Q: What does r2SCAN+rVV10 give for the reaction Si2H6(g) → Si2H5* + H* (dissociative adsorption) at facing atoms of two dimer rows (bare Si and bare Si) on clean Si(001) 2×1 (periodic surface cell, 2.36 nm²) (remark: a state with two lone dangling bonds may have a lower, spin-polarized form)?
A: The bond distance of the new Si-Si bond in the product state is 2.34 Å and the H-Si internuclear distance across the new bond in the optimized product structure is 1.49 Å.